First-principles data

According to r²SCAN, rhombohedral Ti3Mo3Au2 in #155 has a crystal density of 10.66 g/cm3, an average nearest-neighbour interatomic distance of 2.586 Å, a unit cell dimension a of 7.096 Å, a unit-cell parameter c of 8.840 Å and a ⟨dNN⟩ (Mo site, 14-fold coordination) of 2.931 Å.
At the r²SCAN level, tetragonal MgSc2Pd3 in #123 (uniaxial strain ∥ [110]: +2.4%) (remark: doubtful) shows a DOS within ~0.2 eV of EF of 0.465 states/eV per atom.
At the PET-OMat-S (machine-learned potential) level, trigonal ZrTi2Pt3Si3 in #156 (+2% (0001) biaxial strain) shows a volume per atom of 18.2 A^3/atom.
According to GGA-PBEsol, trigonal In4Ga2As3Sb3 in #156 (uniaxial strain ∥ [1-100]: +0.5%) (remark: without LO-TO splitting) has a top zone-centre optical mode of 241 1/cm.
At the optB88-vdW level, orthorhombic Mg2Pd2Zn in #71 (remark: doubtful: it includes the strain energy of another functional's geometry) shows a formation energy from the elements of -0.59 eV/atom.
According to optB88-vdW, Ga5As4Sb in I-4m2 (remark: doubtful: it includes the strain energy of another functional's geometry) has a formation energy from the elements of -0.28 eV/atom.
At the r2SCAN+rVV10 level, monoclinic ZrIr2SSe5 in #8 (3 GPa) shows a longest Se–X distance (X = first-shell neighbor) of 2.666 Å and a volume change of -6.379 %.
According to RPA@r2SCAN, trigonal Ti6C in #162 has a formation energy from the elements of -0.25 eV/atom.
According to GGA-PBEsol, cubic Nb6RhNi in #200 (remark: without LO-TO splitting) has a top zone-centre optical mode of 293 1/cm.
At the HSE level, rhombohedral RbYSTe in #160 shows a formation energy from the elements of -1.80 eV/atom.
At the EAM (force field) level, tetragonal Ag2Pt5Cu in #139 shows an elastic tensor component C44 of 94.42 GPa, a Poisson's ratio from the Hill-averaged bulk and shear moduli of 0.369, a longitudinal sound velocity vl (polycrystalline) of 4.342 km/s, a polycrystalline shear wave velocity of 1.979 km/s and an elastic-constant Debye temperature TD of 271.7 K.
At the HSE level, orthorhombic Na4CuI5 in #71 shows a calculated energy band gap of 3.17 eV.
According to HSE12s, monoclinic Ca4Cu3AuGa2 in #8 has a DOS within ~0.4 eV of EF of 0.380 states/eV per atom and a Ca2Cu2Ga–Ca2Au2Ga mixing energy (Immm endmembers as reference) of -10.41 meV/atom.
At the r²SCAN level, In2AlNAs2 in I-4m2 shows a lowest zone-center optical phonon frequency (negative if imaginary) of 70.75 1/cm.
At the MACE-MPA-0+D3(BJ) (machine-learned potential) level, triclinic Cd2Hg4Se3S3 in #1 shows a polycrystalline shear wave velocity of 1.294 km/s and an elastic-constant Debye temperature TD of 144.3 K.
At the r²SCAN level, rhombohedral RbLi2SbBr6 in #148 (-1.6% (0001) biaxial strain) shows a volume per atom of 33.9 A^3/atom.